First-principles data

crystal & case & functional & remark & min. d(Mo···Mo) between adsorbate and surface [angstrom] & z(Mo, precursor) − z(top heavy atom, undisturbed layer) [angstrom] & net charge of the adsorbed molecule by Bader charge analysis [e] \\
\hline
bare Mo(110) & MoO2Cl2 adsorbed on a full inhibitor layer of iodoethane (bound by EtI → C2H5* + I*; 2.6 per nm²), 1.54 nm² cell & r²SCAN+rVV10 & the inhibitors move aside, over an unknown barrier & 2.67 & -0.5 & -1.92 \\